## step NH₃* + Cl* → NH₂* + HCl* on Rh(211) with a preadsorbed Cl coverage of 5.6 nm⁻², 1.07 nm² cell
rev-vdW-DF2 results
remark: not checked against measurements
reaction energy for separately adsorbed reactants and products: 1.16 eV

## initially bare 4H-SiC(11-20) after adsorption of 7.5 O per nm², reaction H2O(g) → O(surface) + H2(g), 1.07 nm² cell
RPBE//r2SCAN+rVV10 results
remark: r2SCAN+rVV10 missed its lab check on metals; a rebuilt layer, which a real surface needn't reach
avg. reaction energy, zero to current coverage: -1.50 eV

## adsorbate-free Mo (110) facet, surface Mo atom (bonded to H and 10 Mo, and to B of the adsorbate; 0.1 Å above the adsorbate-free surface's top heavy atom; one of 2 alike) beside the adsorbed product of the step B2H6 → H* + B2H5* (B2H6 dissociates at its B-H bond), coverage 0.89 per nm²
r2SCAN+rVV10 results
remark: the product may have lower forms
bonded Mo–H distance: 1.92 Å
shortest Mo-Mo bond distance: 2.69 Å
upper end of the Mo–Mo bond-length range: 3.16 Å
Mo–B bond length to the adsorbate: 2.29 Å

## GaN(10-10) surface with one NH₂ on every surface Ga atom and one H on every surface N atom, etch step *Ga + *NH2 + HCl(g) + H2O(g) → *Ga-Cl + H2O(g) + NH3(g) (HCl turning NH2 into NH3, with H2O as the proton's relay), 0.99 nm² cell
r2SCAN+rVV10 results
remark: the saddle covers only a later part of the step
Ga-Cl distance at the transition state (a bond that the reaction forms): 2.79 Å
O-H distance at the transition state (a bond that the reaction forms): 0.97 Å
N-H distance at the transition state (a bond that the reaction forms): 1.01 Å
chlorine–hydrogen separation in the transition state for the bond that breaks: 2.20 Å
oxygen–hydrogen separation in the transition state for the bond that breaks: 4.16 Å
nitrogen–gallium separation in the transition state for the bond that breaks: 2.29 Å

## substitutional F on the O site in amorphous In-Zn-O (In:Zn = 2:1), at an O site originally bonded to In at 2.07 Å, In at 2.15 Å, In at 2.23 Å, In at 2.52 Å
HISS results
remark: a learned potential made the glass; not checked against measurements; one site in one model
Fermi level, counted upwards from the conduction band minimum, at which the ion takes two electrons and parts into a neutral O vacancy and a distant ion (charge +1): 0.19 eV

## an extra Ca atom in amorphous Si2N2O, charge 0, mean over cells' lowest sites
HSE06 on r2SCAN geometries results
remark: not checked against measurements; a learned potential made the glass; the guest binds to a flaw of the glass in some cells; the glass settled further in some cells
solution energy relative to an isolated Ca atom: -3.98 eV

## zinc-blende GaAs (F-43m), Pt on Ga's site, charge 0, spin 3/2, about Td symmetry, nucleus: Pt with 4 As at 2.44 Å, part of the defect and with the most spin
HSE06 hybrid DFT results
remark: the ground state is unsure
atomic spin population (Voronoi partitioning): 0.985 electrons
integrated s spin density inside the atomic PAW sphere: -0.002 electrons
p-projected spin magnetization within the atom's PAW sphere: 0.048 electrons
d-orbital spin population in the atom's PAW sphere: 0.653 electrons

## polar orthorhombic (Pca21) Hf₀.₅Zr₀.₅O₂ with Sc on 6.25% of the cation sites and W on 3.12% of the cation sites, stress-free, one quasi-random Zr15Hf14Sc2WO64 cell, uniform polarization reversal with the polar and spacer layers swapping roles
DFT-LDA results
remark: not checked against measurements
ΔE between final and initial polarization states, E_final − E_initial, with dopants kept on their original sites: 0.8 meV per formula unit
P_s along c (ΔP/2): 56.4 μC cm⁻²

## amorphous Ga-Zn oxide (Ga:Zn = 2:1), O atom (bonded to 1 Ga and 2 Zn; 3.45 Å from the defect) at an O vacancy (charge +2; the missing O was bonded to 2 Ga and 2 Zn; nearest metals Ga at 2.1 Å, Ga at 2.3 Å, Zn at 2.4 Å, Zn at 2.7 Å and Ga at 3.6 Å)
HSE06 on r2SCAN geometries results
remark: such values missed their lab check; a learned potential made the glass
nuclear quadrupole coupling constant C_Q of ¹⁷O: 5.24 MHz

## OOH on Ru(0001) in the presence of preadsorbed EtCp (1.9 ligands/nm²), 1.59 nm² cell
rev-vdW-DF2 results
remark: an adsorbed state may be short-lived
nearest surface Ru distance from adsorbate O: 1.96 Å
O-O bond length of the adsorbed species: 1.48 Å
O–H bond length in the adsorbate: 1.00 Å

## am-In₂O₃, In atom (neighbours O at 2.06, 2.08 and 2.14 Å; H at 1.82 Å; nearest metal In at 3.33 Å; 1.82 Å from the defect) at an O vacancy holding two H (charge 0; as two H on metals; the missing O was bonded to 3 In; nearest metals In at 2.2 Å, In at 2.3 Å, In at 2.4 Å, In at 3.2 Å and In at 3.2 Å)
HSE06 on r2SCAN geometries results
remark: such values missed their lab check, which had only other elements; a learned potential made the glass; the sign means little, as η is near 1
¹¹⁵In NQCC (C_Q): -278 MHz
η (EFG): 0.93

## N_O point defect close to the interface of amorphous SiO₂ on amorphous InGaZnO₄, 3.0 Å into the amorphous InGaZnO4 from interface 1
HSE06 hybrid DFT results
remark: one site in one model; a metastable level; the glass itself may hold the carrier; includes a wider rearrangement of the stack; its depth differs with its charge; this method missed its lab check
E_t − E_v (+1/0), a-InGaZnO₄: 2.53 eV